compound & symmetry & system & theory & remark & result \\
\hline
(31-1)-oriented Al2(SO4)(OH)3Cl·6H2O surface & C2/c & H (out of O2H3) termination above 2 H, half a layer of O, H, O2H2 (out of O2H3) and OH & r2SCAN+rVV10 & - & occupied surface-state energy referenced to the valence band top 1.54 eV; directionally averaged tensile surface stress 0.5 N/m \\
(110)-oriented Ba2CaO6Te surface & Fm-3m & 2 O termination above Ba2CaTeO2 & r²SCAN & - & occupied surface-state energy referenced to the valence band top 0.44 eV; bulk CBM minus lowest unoccupied surface-state energy 0.72 eV; directionally averaged tensile surface stress 0.0 N/m \\
(-111)-oriented Cu2C3N3H5I2 surface & P-1 & HI termination above H and, on the other side, H termination above N & r2SCAN+rVV10 & - & occupied surface-state energy referenced to the valence band top 0.12 eV; mean direction-averaged surface stress (tensile positive) 0.0 N/m \\
(110)-oriented Mo2O8Zr surface & Pmn2_1 & O termination above O, O and Mo & r²SCAN & - & occupied surface-state energy referenced to the valence band top 1.02 eV; directionally averaged tensile surface stress 0.5 N/m \\
(110)-oriented rutile-type CaCl2 surface & - & Cl termination above Ca2Cl2 & r2SCAN+rVV10 & - & occupied surface-state energy referenced to the valence band top 0.47 eV; directionally averaged tensile surface stress 0.2 N/m \\
(11-1)-oriented CaF7Nb surface & P2_1/m & F termination above 3 F & r²SCAN & - & occupied surface-state energy referenced to the valence band top 0.26 eV; directionally averaged tensile surface stress 1.1 N/m \\
Ca2NI & P63/mmc & (10-10) surface, ending in I (out of Ca2I) over 2 Ca (out of Ca2I) and 2 N & r²SCAN & - & occupied surface-state energy referenced to the valence band top 0.34 eV; directionally averaged tensile surface stress 0.5 N/m \\
(10-12)-oriented FLaO3Si surface & P-62c & F termination above SiO2 & r²SCAN & - & occupied surface-state energy referenced to the valence band top 1.29 eV; bulk CBM minus lowest unoccupied surface-state energy 0.35 eV; directionally averaged tensile surface stress 0.0 N/m \\
(101)-oriented tetragonal LaO4V surface & - & La termination above 2 O & r²SCAN & - & occupied surface-state energy referenced to the valence band top 0.23 eV; directionally averaged tensile surface stress 0.5 N/m \\
PrPS4 & I41/acd & (213) surface, ending in S (out of PS) over 2 S (out of Pr2S2), S (out of 3 S), 2 S (out of 3 S), 2 Pr (out of Pr2S2), P (out of PS) and P3S3 & r²SCAN & 4f levels left out & occupied surface-state energy referenced to the valence band top 0.26 eV; directionally averaged tensile surface stress -0.1 N/m \\
(001)-oriented CaNiO7P2 surface & P-1 & half a layer of O termination above half a layer of O and Ca & r2SCAN+U & - & occupied surface-state energy referenced to the valence band top 0.78 eV; directionally averaged tensile surface stress 0.9 N/m \\
(010)-oriented GaO9P3 surface & P2_1/c & O termination above PO & r²SCAN & - & occupied surface-state energy referenced to the valence band top 0.93 eV; bulk CBM minus lowest unoccupied surface-state energy 0.21 eV; directionally averaged tensile surface stress 1.0 N/m \\
(001)-oriented BaCuO7P2 surface & P-1 & BaO termination above PO2 & r²SCAN & - & occupied surface-state energy referenced to the valence band top 0.33 eV; directionally averaged tensile surface stress -0.2 N/m \\
(001)-oriented MnO6Sr2Te surface & I4/m & half a layer of Sr termination above O & r2SCAN+U & - & occupied surface-state energy referenced to the valence band top 0.24 eV; bulk CBM minus lowest unoccupied surface-state energy 0.52 eV; directionally averaged tensile surface stress 0.0 N/m \\
(010)-oriented C3N6Y2 surface & C2/m & C3N6Y2 termination above C3N6Y2 & r²SCAN & - & occupied surface-state energy referenced to the valence band top 0.33 eV; bulk CBM minus lowest unoccupied surface-state energy 0.17 eV; directionally averaged tensile surface stress 0.0 N/m \\
(103)-oriented Li2O15P2U3 surface & I4_1/amd & O termination above Li, UO3 (out of U2O5), O, P, O, UO2 (out of U2O5), O, OP and UO4 & r²SCAN & - & occupied surface-state energy referenced to the valence band top 0.58 eV; bulk CBM minus lowest unoccupied surface-state energy 1.17 eV; directionally averaged tensile surface stress 0.3 N/m \\
(001)-oriented NPr3S3 surface & Pnma & S termination above S, Pr, Pr, Pr, NS, NS, Pr, Pr, Pr, S, S, S, S and 2 Pr & r²SCAN & 4f levels left out & occupied surface-state energy referenced to the valence band top 0.12 eV; directionally averaged tensile surface stress -0.2 N/m \\
(110)-oriented cubic double perovskite Ba2MgO6W surface & - & 2 O termination above Ba2MgWO2 & r²SCAN & - & occupied surface-state energy referenced to the valence band top 0.45 eV; directionally averaged tensile surface stress 0.3 N/m \\
(10-1)-oriented Cs2H2O14P4Si surface & P-1 & H (out of HP) termination above O, Cs, O, P (out of HP) and O & r²SCAN & - & occupied surface-state energy referenced to the valence band top 0.11 eV; directionally averaged tensile surface stress 0.3 N/m \\
Na2CuP2O7 & C2/c & (100) surface, ending in Na over O & r²SCAN & - & occupied surface-state energy referenced to the valence band top 0.17 eV; directionally averaged tensile surface stress -0.8 N/m \\
(010)-oriented Cl2O7Pr2Ta2 surface & C2/m & Cl2O7Pr2Ta2 termination above Cl2O7Pr2Ta2 & r²SCAN & 4f levels left out & occupied surface-state energy referenced to the valence band top 0.29 eV; bulk CBM minus lowest unoccupied surface-state energy 0.35 eV; directionally averaged tensile surface stress 1.5 N/m \\
SnS2 & Fd-3m & (111) surface, ending in half a plane of Sn over 4 S & r²SCAN & - & occupied surface-state energy referenced to the valence band top 0.38 eV; directionally averaged tensile surface stress 0.3 N/m \\
(210)-oriented ClNa surface & - & half a layer of ClNa termination above ClNa & r²SCAN & - & occupied surface-state energy referenced to the valence band top 0.21 eV; bulk CBM minus lowest unoccupied surface-state energy 0.14 eV; directionally averaged tensile surface stress 0.3 N/m \\
MgF2 & Pbcn & (010) surface, ending in 2 F over Mg & r²SCAN & - & occupied surface-state energy referenced to the valence band top 0.35 eV; bulk CBM minus lowest unoccupied surface-state energy 0.41 eV; directionally averaged tensile surface stress 0.4 N/m \\
(100)-oriented LaNaNiO6W surface & P2_1/m & 2 O termination above O and Na & r2SCAN+U & - & occupied surface-state energy referenced to the valence band top 0.28 eV; bulk CBM minus lowest unoccupied surface-state energy 0.87 eV; directionally averaged tensile surface stress 0.3 N/m \\
(100)-oriented As2BaO8V surface & P2_1/c & O termination above O, O and BaAs & r2SCAN+U & - & occupied surface-state energy referenced to the valence band top 0.49 eV; directionally averaged tensile surface stress -0.4 N/m \\
(01-1)-oriented In2O5P surface & P-1 & O termination above O and In & r²SCAN & - & occupied surface-state energy referenced to the valence band top 0.21 eV; directionally averaged tensile surface stress 0.0 N/m \\
Hf3TiO8 & P-1 & (010) surface, ending in 2 O over O & r²SCAN & - & occupied surface-state energy referenced to the valence band top 0.33 eV; directionally averaged tensile surface stress 3.4 N/m \\
(110)-oriented B2Li2Na2O5 surface & Cmcm & half a layer of Na termination above Na & r²SCAN & - & occupied surface-state energy referenced to the valence band top 0.43 eV; bulk CBM minus lowest unoccupied surface-state energy 1.32 eV; directionally averaged tensile surface stress -0.3 N/m \\
(100)-oriented MgN2O6 surface & Pa-3 & half a layer of Mg termination above O & r²SCAN & - & occupied surface-state energy referenced to the valence band top 0.81 eV; bulk CBM minus lowest unoccupied surface-state energy 0.54 eV; directionally averaged tensile surface stress -0.2 N/m \\
(100)-oriented Al3GaO6 surface & P-1 & 2 O termination above 2 Al & r²SCAN & - & occupied surface-state energy referenced to the valence band top 1.40 eV; bulk CBM minus lowest unoccupied surface-state energy 0.18 eV; directionally averaged tensile surface stress -1.3 N/m \\
Ca2YGaTe5 & Cmc21 & (010) surface, ending in Te over Te & r2SCAN+rVV10 & - & occupied surface-state energy referenced to the valence band top 0.71 eV; directionally averaged tensile surface stress -0.3 N/m \\